Computed values

Formula  Space group  Case  Method  Remark  Theoretical energy gap [eV]
aluminum niobate  No. 30  biaxial ε∥ = -2.25%, (100) plane  GW (G0W0 from PBE)  -  4.8
α-germanium nitride  -  [0001] axis strained uniaxially by -1%  optB88-vdW  -  2.0
lutetium tantalate  No. 115  -  GW (G0W0 from PBE)  doubtful: the step to a band edge, which was taken from another method's bands, may not hold here  2.3
K4ZnP2  R-3m  +1% biaxial strain in the (0001) plane, other dimensions held  DFT-PBEsol  -  0.9